r2SCAN gives S substituting for Sc at the coincidence interface of Al3Sc(111) with Ta-terminated WC-type TaN(0001) (one solute atom per 0.87 nm², matched at 1:4 surface cells, rotated by 0°, TaN strained by -1.6% and -1.6%) (remark: not checked against measurements; an idealized interface, with no sites tried inside the TaN; the host has moments that may be an artifact; the conductor would break within itself first) a free-surface segregation energy from a substitutional site in bulk Al3Sc (negative if bound) (solute on the Al3Sc fracture surface) of -2.15 eV.
r2SCAN gives substitutional Sc on the Al site at the Al₃Sc(111)/Ru(0001) coincidence interface (1 antisite/0.87 nm², supercell matching 3:13 surface cells, rotation θ = 16.1°, ε(Ru) = 2.7%, 2.7%) (remark: not checked against measurements; an idealized interface, with no sites tried inside the Ru; the conductor would break within itself first) a free-surface segregation energy from a substitutional site in bulk Al3Sc (negative if bound) (antisite atom on the Ru fracture surface) of -0.88 eV.